Within GGA-PBEsol, the (100) surface of Hf2NiZnN (P4/nmm) (10.2 Å film) is found to have a surface energy of 1.83 J/m2.
rhombohedral Ir4Sb4Te3S (R3) was studied in MACE-MPA-0+D3(BJ) (machine-learned potential), where its transverse speed of sound in a polycrystal equals 2.685 km/s and its elastic Debye temperature equals 321.9 K.
A neutral Ni vacancy (VNi) in monoclinic TiNiSi4 (C2/m) (periodic cell with 36 atoms) was studied in r²SCAN, where its density of states within about 0.4 eV of the Fermi level equals 0.341 states/eV per atom.
Within r²SCAN, orthorhombic WVO4(010) surface (Pbcn) (t_film = 16.6 Å) (remark: not the ground state; doubtful: the cells may be in different spin or electronic states, so their differences needn't come from the stated change) is found to have a surface energy of 1.53 J/m2.
Within PET-OMat-S (machine-learned potential), Si incorporated on the As sublattice (SiAs) in orthorhombic Pt5NiAs (Pmmm) (on 1 of 4 sublattice sites) is found to have a substitution energy of -1.34 eV.
Within r²SCAN, a (010) film of Ca2VO4 (about 14 Å thick (on the ordered crystal's own axes), with Pb for the outermost Ca) is found to have a magnetic moment of 0.14 μB/atom.
Within r²SCAN+rVV10, Si substituting for Te (site 2 of 4) in GeBi4Te7 (P-3m1) (1 in 21) is found to have a lattice constant a of 4.339 Å, a lattice constant c of 23.95 Å, a mean distance from the doped site to its 3 nearest neighbours of 2.793 Å and a change in volume per atom of -2.290 %.
Within DD-RSH-CAM, orthorhombic SrSnO3 (Imma) is found to have a calculated widest gap near the Fermi level of 4.894 eV and a calculated gap between filled and empty levels of 4.894 eV. In experiments on SrSnO3 (Pnma), the band gap is 3.93 eV.